Calculated properties

PBEsol gives Hf2TiGe (No. 63) (remark: without LO-TO splitting) a top optical phonon of 236 cm⁻¹.
PBEsol predicts that Zn2MnO3 (No. 164) has a density of states within about 0.2 eV of the Fermi level of 0.196 states/eV per atom, a spin polarisation near the Fermi level of 97.07 % and a largest spin moment on one atom of 4.084 μB.
LDA gives Ta3Ti3WIr5 (No. 35) a density of states within about 0.4 eV of the Fermi level of 0.684 states/eV per atom.
r2SCAN gives Cs2PbTe2 (Ibam) (remark: doubtful) a hole mass (harmonic mean over directions) of 1.054 m_e.
r2SCAN predicts that K3SeO4F (No. 140) has a mean electron mass of 0.67 electron masses.
HSE06 predicts that LaSc3O6 (No. 148) has an energy of formation of -3.6 eV per atom.
sX-LDA gives H2Zn2O3 (P-3m1) a computed band gap of 3.9 eV.
PBEsol gives In5N3As2 (No. 139) (P = 9 GPa) a density of states within about 0.2 eV of the Fermi level of 0.307 states/eV per atom.
PBE gives BaCo6Ni3As5 (No. 194) a lattice constant a of 6.920 Å and a lattice constant c of 10.63 Å.
PBEsol predicts that PtAg3 (No. 139) (in the PtZn3 lattice) has a bulk modulus of 344 GPa.
WC gives YbPt (No. 221) (+2.4% equibiaxial strain in (111)) a mean Fermi velocity of 0.340 10⁵ m/s.
PBEsol gives CsTiSe2 (No. 15) (-3% equibiaxial strain in (100)) a volume of 33 Å³ per atom.
HSE06 predicts that ordered Ta0.5Nb0.5Pt7 (No. 2) has a computed band gap of 0.0 eV.
MACE-MPA-0 (machine-learned potential) predicts that NbMoGa6 (P4/mmm) has a bulk modulus of 139 GPa.
LDA predicts that W3ZrS8 (No. 187) has an energy of formation of -1.2 eV per atom.
HSE06 gives ordered In0.75Al0.25As0.5Sb0.5 (No. 156) a computed band gap of 0.0 eV.